DFT results

| Formula | Symmetry | Case | Functional | Remark | Result |
|---|---|---|---|---|---|
| an extra Ni atom in amorphous ZrO2 | - | Fermi level at mid-gap | HSE06 on r2SCAN geometries | not checked against measurements; a learned potential made the glass | energetically favoured charge state 2 e |
| cubic BAs (boron arsenide) | F4̄3m | Fe substituting for B at the B core of a 30° Shockley partial, Burgers vector 1/6⟨112⟩, line along ⟨110⟩, glide plane (111), core structure: glide set, with its core atoms paired along the line, one defect per 13.5 Å of line | HSE06 on r2SCAN geometries | not checked against measurements | most stable charge state at the dislocation core with the Fermi level at mid-gap 0.00 e; equilibrium charge state q in the bulk for E_F = E_VBM + E_g/2 -1 e; charge transition level ε(+1/0) at the dislocation core, relative to the bulk VBM 0.18 eV; ε(0/-1) − E_VBM in the bulk 0.58 eV |
| excess Pd atom in non-crystalline InGaZnO₄ | - | Fermi level at the middle of the band gap | PBEsol on r2SCAN geometries | not checked against measurements; a learned potential made the glass | energetically favoured charge state 2 e |
| cubic AlAs (aluminum arsenide) | F4̄3m | vacant Al site at the Al-core 30° Shockley partial dislocation, Burgers vector 1/6⟨112⟩, line along ⟨110⟩, glide plane (111), core structure: glide set, with its core atoms paired along the line, one defect per 16.1 Å of line | HSE06 on r2SCAN geometries | not checked against measurements | most stable charge state at the dislocation core with the Fermi level at mid-gap 1 e; equilibrium charge state q in the bulk for E_F = E_VBM + E_g/2 -2 e; ε(+3/+1) − E_VBM in the bulk 0.50 eV; ε(+1/-1) − E_VBM in the bulk 0.79 eV; ε(-1/-2) − E_VBM in the bulk 1.03 eV; ε(-2/-3) − E_VBM in the bulk 1.37 eV |
| cubic InP (indium phosphide) | F4̄3m | As substituting for P at the P core of a 30° Shockley partial, Burgers vector 1/6⟨112⟩, line along ⟨110⟩, glide plane (111), core structure: glide set, with its core atoms paired along the line, one defect per 16.7 Å of line | HSE06 on r2SCAN geometries | not checked against measurements | most stable charge state at the dislocation core with the Fermi level at mid-gap 0.00 e; equilibrium charge state q in the bulk for E_F = E_VBM + E_g/2 0.00 e |
| SiC | P63mc | interstitial He at the C core of the Frank partial of vacancy type, 4H polytype, Burgers vector 1/4[0001], line along ⟨11-20⟩, fault plane (0001), lowest core structure found, one defect per 12.3 Å of line | HSE06 on r2SCAN geometries | not checked against measurements; an electronic state is unsure | most stable charge state at the dislocation core with the Fermi level at mid-gap 0.00 e; equilibrium charge state q in the bulk for E_F = E_VBM + E_g/2 0.00 e; charge transition level ε(+2/0) at the dislocation core, relative to the bulk VBM 1.04 eV |
| added Zr atom in a-SiN:H (H content 20 at.%) | - | Fermi level at the middle of the band gap | r2SCAN+rVV10 on r2SCAN geometries | not checked against measurements; the glass is a bond-switching model; no lower charge was tried; the guest binds to a flaw of the glass in some cells | energetically favoured charge state 0.00 e |
| excess In atom in non-crystalline Ga₂O₃ | - | Fermi level at the middle of the band gap | HSE06 on r2SCAN geometries | not checked against measurements; a learned potential made the glass | energetically favoured charge state 3 e |
| extra Ni atom in amorphous SiOₓ with x = 1.5 | - | Fermi level at the middle of the band gap | PBEsol on r2SCAN geometries | not checked against measurements; the glass is a bond-switching model | energetically favoured charge state 0.00 e |
| an extra Sc atom in amorphous La2O3 | - | Fermi level at mid-gap | PBEsol on r2SCAN geometries | not checked against measurements; a learned potential made the glass; this method may prefer other sites | energetically favoured charge state 3 e |
| low-density amorphous SiO₂ with a single Co interstitial | - | Fermi level at the middle of the band gap | DD-PBE0 on r2SCAN geometries | not checked against measurements; the glass is a bond-switching model; a higher charge may be more stable | energetically favoured charge state 1 e |
| an extra Ge atom in amorphous Si2N2O | - | Fermi level at mid-gap | PBEsol on r2SCAN geometries | not checked against measurements; a learned potential made the glass; no lower charge was tried; the guest binds to a flaw of the glass in some cells | energetically favoured charge state 0.00 e |
| extra Y atom in hydrogenated amorphous silicon carbide (SiC:H) with 42% H | - | Fermi level at the middle of the band gap | PBEsol on r2SCAN geometries | not checked against measurements; the glass is a bond-switching model | energetically favoured charge state 1 e |
| cubic GaAs (gallium arsenide) | F4̄3m | Zn_Ga substitutional defect in the Ga core of a pure-edge Lomer dislocation, Burgers vector 1/2⟨110⟩, line along ⟨110⟩, glide plane (001), core structure: 5/7 ring, one defect per 16.0 Å of line | HSE06 on r2SCAN geometries | not checked against measurements; the crystal between the cell's cores is strongly sheared | equilibrium charge state q at the dislocation core for E_F = E_VBM + 47% of E_g -1 e; most stable charge state in the bulk with the Fermi level 47% of the way up the gap -1 e |
| excess Ni atom dissolved in P-doped SiO2 glass with P:Si of 1:8 | - | Fermi level at the middle of the band gap | PBEsol on r2SCAN geometries | not checked against measurements; the glass is a bond-switching model | energetically favoured charge state 1 e |
| cubic Si (silicon) | Fd3̄m | Pt on an interstitial site at the Shockley partial with a 30° angle between Burgers vector and dislocation line, Burgers vector 1/6⟨112⟩, line along ⟨110⟩, glide plane (111), core structure: glide set, with its core atoms paired along the line, one defect per 15.4 Å of line | HSE06 on r2SCAN geometries | not checked against measurements | most stable charge state at the dislocation core with the Fermi level at mid-gap 0.00 e; equilibrium charge state q in the bulk for E_F = E_VBM + E_g/2 0.00 e |
| Ge | Fd-3m | interstitial Ti at the 30° Shockley partial, Burgers vector 1/6⟨112⟩, line along ⟨110⟩, glide plane (111), core structure: glide set, with its core atoms paired along the line, one defect per 16.1 Å of line | HSE06 on r2SCAN geometries | not checked against measurements; an electronic state is unsure | most stable charge state at the dislocation core with the Fermi level at mid-gap 0.00 e; equilibrium charge state q in the bulk for E_F = E_VBM + E_g/2 1 e; charge transition level ε(+2/+1) at the dislocation core, relative to the bulk VBM 0.19 eV; charge transition level ε(+1/0) at the dislocation core, relative to the bulk VBM 0.37 eV; ε(+2/+1) − E_VBM in the bulk 0.18 eV |
| added Pd atom in a-SiN:H (H content 20 at.%) | - | Fermi level at the middle of the band gap | DD-PBE0 on r2SCAN geometries | not checked against measurements; the glass is a bond-switching model; the guest binds to a flaw of the glass in some cells | energetically favoured charge state 0.00 e |
| interstitial Ir in a-SiCN:H with 21 at.% H | - | Fermi level at the middle of the band gap | PBEsol on r2SCAN geometries | not checked against measurements; the glass is a bond-switching model; the guest binds to a flaw of the glass in some cells | energetically favoured charge state 1 e |
| excess Ni atom in non-crystalline TiSi₂O₆ | - | Fermi level at the middle of the band gap | HSE06 on r2SCAN geometries | not checked against measurements; a learned potential made the glass | energetically favoured charge state 2 e |
| cubic ZnS (zinc sulphide) | F4̄3m | Ag interstitial at the S-core 30° Shockley partial dislocation, Burgers vector 1/6⟨112⟩, line along ⟨110⟩, glide plane (111), core structure: glide set, unreconstructed, one defect per 15.2 Å of line | HSE06 on r2SCAN geometries | not checked against measurements | most stable charge state at the dislocation core with the Fermi level at mid-gap 1 e; equilibrium charge state q in the bulk for E_F = E_VBM + E_g/2 1 e; ε(+1/-1) − E_VBM in the bulk 3.23 eV |
| excess Rh atom in non-crystalline HfAl₂O₅ | - | Fermi level at the middle of the band gap | PBEsol on r2SCAN geometries | not checked against measurements; a learned potential made the glass | energetically favoured charge state 1 e |
| interstitial Ti in a-SiCN:H with 21 at.% H | - | Fermi level at the middle of the band gap | PBEsol on r2SCAN geometries | not checked against measurements; the glass is a bond-switching model; no lower charge was tried; the guest binds to a flaw of the glass in some cells | energetically favoured charge state 0.00 e |
| an extra Ni atom in amorphous Zr2Al2O7 | - | Fermi level at mid-gap | DFT (r2SCAN) | not checked against measurements; a learned potential made the glass | energetically favoured charge state 2 e |